- C dangling bond (backed by three C, a C on a Si site of the top layer) with As in place of the C near the interface of SiO2 on the polar faces of 4H-SiC (model 4), 1.1 Å into the 4H-SiC from interface 1, the Si face, (0001), of 4H-SiC against SiO2: hybrid DFT (HSE06) (remark: one site in one model; this method missed its lab check) position of the +1/0 charge transition level relative to the valence-band maximum of 4H-SiC 0.16 eV